Simulation summary

| crystal | system | theory | average bond distance between Ba and the carboxyl O of the ligand [angstrom] | average Ba–OH₂ bond length [angstrom] | number of H-bonds donated by the solute to the outer waters | n_HB accepted from outer-shell waters |
|---|---|---|---|---|---|---|
| aqueous [Ba(C2HO4)(H2O)7]⁺ | tricapped trigonal prismatic, singlet, ligand bound by 2 carboxyl O, protonated at carboxyl O; ligand, in any protonation state: oxalate | B3LYP-D4/C-PCM with 12 explicit outer waters | 2.860 | 2.880 | 13 | 6 |